With DFT-r2SCAN, we obtain for NiPt2 [P-3m1] a density ρ of 17.59 g/cm³, an E_coh per atom of 5.47 eV/atom and a density of states at the Fermi energy of 0.485 per eV per atom.
Calculations on LiSr2Mg2AlN4 [P1, #1] with DFT-r2SCAN yield a density ρ of 3.86 g/cm³, a formation energy with respect to competing phases of 30 meV atom⁻¹ and an E_coh per atom of 4.10 eV/atom.
Calculations on SrCa3Mn8O16 [P1, #1] with r²SCAN+U yield a density ρ of 4.86 g/cm³ and a formation energy with respect to competing phases of 35 meV atom⁻¹.
With DFT-r2SCAN, we obtain for TiNiB3 [Cmcm] a density ρ of 5.55 g/cm³, a formation energy with respect to competing phases of 46 meV atom⁻¹, an E_coh per atom of 6.30 eV/atom and a density of states at the Fermi energy of 0.32 per eV per atom.